Computed values

BaUSi2O8 (space group Cmcm), Ga substituting for Si, 1 in 4 / PBEsol / energy of substitution 5.45 eV
CaYTeSe (space group R3m) / r2SCAN / DOS within ~0.2 eV of EF 0.401 states/eV per atom / Fermi velocity averaged over the Fermi surface 5.682 10⁵ m/s
SrSnP2O8 (space group P-3), neutral H interstitial, supercell size: 36 atoms / N12 / calculated largest energy gap near the Fermi level 2.712 eV / calculated electronic gap between occupied and empty levels 0.000 eV; vs expt.: undoped SrSnP2O8 (phase not stated): optical gap 3.76 eV (UV absorption edge, UV-Vis absorption)
KNa2YCl6 (space group R-3) / PBEsol / ΔEf -2.08 eV per atom
Sc6Sb2P (space group P-62m), In-on-Sb substitution, 8.33% In substitution / r2SCAN / a-axis lattice constant 7.598 angstrom / length of lattice vector c 3.889 angstrom / mean dopant-site bond length (CN = 9) 3.039 angstrom / ΔV_atom/V_atom 0.177 %
CoPt3Ni2Si6 (space group P4mm), Al-on-Ni substitution (site 1 of 2), 1-in-8 replacement / PBEsol / energy of substitution 2.20 eV
CaTi2Ir3(110) (space group P4/mmm), film thickness 8.6 Å / PBEsol / DOS within ~0.2 eV of EF 0.761 states/eV per atom
Mg5In2Ga (space group I4/mmm) / SOGGA (remark: doubtful: it includes the strain energy of another functional's geometry) / ΔEf -0.09 eV per atom
Ti3ZnN (space group Cmcm) / HSE06 / DOS within ~0.4 eV of EF 0.460 states/eV per atom
YB2C2 (space group I4/mcm) / WC / DOS within ~0.4 eV of EF 0.176 states/eV per atom
RuPtP(110) (space group F-43m), film thickness 15.7 Å / HSE06 / work function φ 4.94 eV
Hf6CuZn5(001) (space group Immm), film thickness 13.8 Å / r2SCAN / DOS within ~0.2 eV of EF 0.718 states/eV per atom
CaCu2Al2 (space group I4/mmm), Ga substituting for Al, 1 in 10 / LDA / DOS within ~0.4 eV of EF 0.484 states/eV per atom
TiS (space group P63/mmc), O substituting for S, 1 in 18 / LDA / DOS within ~0.4 eV of EF 0.644 states/eV per atom
Ni4Zn(101) (space group I4/m), film thickness 8.9 Å / MACE-MPA-0 (machine-learned potential) / γ_surf 2.52 J m⁻²
Au8Zn2Sn(100) (space group C2/m), film thickness 14.1 Å / HSE06 (remark: doubtful: it includes the strain energy of another functional's geometry) / γ_surf 0.98 J m⁻²
W2Se3Te (space group Pm), sheet, 1 layer / r2SCAN+D3(BJ) / mean NN distance 2.575 angstrom / thickness d from the bottommost to the topmost atom 3.746 angstrom / a-axis lattice constant 3.326 angstrom / unit-cell edge length b 6.066 angstrom
Y3PtAl3Si2(10-10) (space group P-62m), film thickness 17.8 Å / LDA / work function φ 3.15 eV
Sn3Ge3Se5Te (space group P3m1) / HSE06 / calculated largest energy gap near the Fermi level 0.278 eV / calculated electronic gap between occupied and empty levels 0.278 eV
K5H3F2 (space group C2/m) / SevenNet-0+D3(BJ) (machine-learned potential) / ΔEf -1.26 eV per atom
ScSb3Se4Te2 (space group Pm) / SevenNet-0+D3(BJ) (machine-learned potential) / VRH shear modulus G 11.84 GPa / Young's modulus E in the Hill approximation 32.44 GPa / isotropic Poisson ratio (VRH) 0.370
Zn3S2Se (space group P3m1) / PBEsol+D3(BJ) / calculated band gap Eg 1.45 eV
Mg7In (space group C2/m) / r2SCAN / a-axis lattice constant 6.340 angstrom / unit-cell edge length b 6.317 angstrom / length of lattice vector c 9.499 angstrom
In6CN2 (space group P-1) / r2SCAN+D4 / DOS within ~0.4 eV of EF 0.216 states/eV per atom